We ran r2SCAN+rVV10 on the band of the antisymmetric Si-O stretch of O bonded to two Si (one mode per cell) at the reacting site before the step O-H* + O-SiMe2(NMe2)* → (O)2SiMe2* + HNMe2 (earlier: SiMe2(NMe2)2 binds at O-H and loses NMe2 as HNMe2) on a-SiO2 surface at a coverage of 4.1 OH/nm² (A_cell = 1.5 nm²) (remark: not checked against measurements; one small patch, and a learned potential made the glass) and found that its absolute IR intensity A per cell (E-field perpendicular to the surface) is 140 km/mol.
We ran PBEsol on the band of the symmetric N-H stretch of hydrogen-bonded NH2 bonded to Si (one mode per cell) at the reacting site after the step N-H* + Si(nPr)(OMe)3 → N-Si(nPr)(OMe)2* + MeOH on β-Si3N4(0001) with 6.0 NH2 and 6.0 NH per nm² (1.5 nm² cell) (remark: not checked against measurements; the product may have lower forms; rough, from few k-points) and found that its infrared band strength per cell, summed over the two in-plane axes is 2.2 km/mol.
When the band of the Si-H stretch of SiH bonded to Ge and two Si (one mode per cell) beside the reacting site before the step BH3(g) → BH2* + H* (at two bonded surface atoms (bare Ge and bare Ge)) on otherwise H-covered Si(110) (1.3 nm² cell) is calculated with rev-vdW-DF2 (remark: not checked against measurements), the absolute IR intensity A per cell (E-field perpendicular to the surface) is 10 km/mol.